Computed values

| formula | space group | case | theory | remark | result |
|---|---|---|---|---|---|
| monoclinic Ta3Ag2Au | #12 | - | HSE06 | - | bulk modulus K 182 GPa |
| Li2Ca2PAs | P-6m2 | - | r2SCAN | - | hole effective mass (harmonic mean over directions) 0.277 mₑ |
| trigonal Sn2Sb2STe4 | #164 | - | HSE06 | - | calculated energy gap 0.35 eV |
| rhombohedral Ba2CN2O | #166 | in the unit cell of Sr2CN2O | r2SCAN50 | - | calculated Eg^dir 6.583 eV |
| zinc-blende ZnSe | - | uniaxially strained by +3% along [111], zero transverse strain | r2SCAN | - | mean nearest-neighbour distance 2.471 angstrom; min. Zn–1NN distance 2.471 angstrom; longest Zn bond length in the first coordination shell 2.499 angstrom |
| B3 AlAs | - | under biaxial strain of -1% in the (111) plane | GFN1-xTB (tight binding) | - | E_strain 1.805 meV/atom; average of the two in-plane principal stresses (tension taken as positive) -1.340 GPa |
| orthorhombic CaPd2 | #74 | - | LDA | doubtful: it includes the strain energy of another functional's geometry | E_f -0.49 eV per atom |
| orthorhombic ordered Si0.5Ge0.5SSe | #74 | - | SCAN | doubtful | hole effective mass (harmonic mean over directions) 1.088 mₑ |
| tetragonal Mg2Sc6Fe3Co | #107 | - | PET-OMat-S (machine-learned potential) | - | volume 18.0 Å^3/atom |
| TiAu4 | I4/m | - | HSE06 | without LO-TO splitting | highest phonon wavenumber at q = 0 (without LO–TO splitting) 211 cm-1 |
| tetragonal TaCo4Al5 | #123 | - | SevenNet-0 (machine-learned potential) | - | C44 86.43 GPa; Poisson's ratio (Hill) 0.375; longitudinal wave speed cL in a polycrystal 6.217 km s⁻¹; isotropic aggregate VS 2.778 km s⁻¹; θD from elastic constants 399.7 K |
| monoclinic ordered Hg0.4Cd0.6 | #12 | - | MACE-MPA-0 (machine-learned potential) | doubtful: it relaxed to a cell whose proportions differ from the given one's by over 8% | volume 24.0 Å^3/atom |